First-principles data

EAM (force field) run on Pd₆Pt₂Fe (space group C2/m) finished: volume per atom = 14 Å3/atom
BEEF-vdW run on InAu₆Ge (space group I4/mmm) finished: volume per atom = 20 Å3/atom